Sc3In2GaN6 (P2/m)
functional: r²SCAN
mean distance between the gallium site and the 6 closest atoms: 2.188 angstrom

Sc3GaN4 (C2/m)
functional: r²SCAN
mean distance between the gallium site and the 6 closest atoms: 2.197 angstrom

Li$_{5}$GaO$_{4}$ (pentalithium gallate) (P2/m, No. 10)
functional: HSE06
mean distance between the gallium site and the 6 closest atoms: 2.061 angstrom

GaSb$_{3}$Se$_{3}$Te$_{3}$ (Pm, No. 6)
functional: r2SCAN+rVV10
mean distance between the gallium site and the 6 closest atoms: 2.843 angstrom

CaGa$_{2}$O$_{4}$ (monocalcium gallate) (P2$_{1}$/m, No. 11)
functional: r²SCAN
mean distance between the gallium site and the 6 closest atoms: 1.992 angstrom